Formula	Symmetry	System	measured	Theory	Remark	Workfunction [eV]
Sc2Pt5Zn	Pbam	(100) surface, 5.6 Å film	-	WC	-	3.76
cubic Ni$_2$Si(111)	No. 225	thickness t = 9.1 Å	Ni2Si (Pnma): work function 4.9 eV	HSE06 hybrid DFT	-	4.77
tetragonal CdSn$_4$Se$_5$(001)	No. 139	thickness t = 14.7 Å	-	DFT (PBEsol)	-	4.26
Pt$_5$Ni$_4$	-	(001)-cut slab, film thickness ~8 Å, {210}-oriented with respect to the parent cubic axes, Au in place of the outermost Ni	-	MVS	doubtful	4.73
V8Au	I4/mmm	(101) surface, 11.6 Å film	-	DFT (PBEsol)	-	3.82
CaPt4Ge2	P42/mnm	(001) surface, 9.8 Å film	-	r2SCAN meta-GGA	-	4.47
tetragonal HfTiB$_4$(100)	No. 119	thickness t = 4.8 Å	-	SCAN+rVV10	-	4.87
orthorhombic Ba$_3$O(110)	No. 67	thickness t = 9.0 Å	-	TM	-	2.16